DFT results

compound, method, minimum distance across the interface d_min [angstrom], interface dipole [eV]
orthorhombic SrHfO₃ (010) with a cubic VN (100) overlayer, r2SCAN+rVV10, 2.12, 0.84